First-principles data

Formula & Space group & Method & Result \\
\hline
La8Si5Sb & I-4 & r²SCAN & real dielectric function ε_1(633 nm) 5.6; imaginary part of the dielectric function at 633 nm 14 \\
Sr2Cu4AgSb3 & P-4m2 & r²SCAN & C_abs/V of a small sphere in water (400–700 nm) 14 μm²/μm³; C_abs/V of a small sphere in water (700–1350 nm) 7.8 μm²/μm³ \\